r2SCAN gives KAgGe2H6 (Pm) a theoretical direct band gap of 2.578 eV. HSE06 gives Mo3Ru4Ti (No. 139) a lowest zone-center optical phonon frequency (negative if imaginary) of 62.74 cm⁻¹. HSE06 predicts that CrPtF6 (No. 2) (spin polarization neglected) (remark: doubtful) has a theoretical Eg of 1.8 eV. HSE06 gives VSe (No. 194) (+0.8% [1-100] uniaxial strain) (remark: not the ground state) a net magnetic moment μ of 1.5 μ_B/atom.